* hexagonal Sr3V2O3S4(12-30) (space group P63, No. 173), top layer Sr (out of Sr2O), then O, S, O (out of OS), S (out of OS), VS, SrO (out of Sr2O) and S, from the bulk band edges: HSE06 surface ionization energy 4.5 eV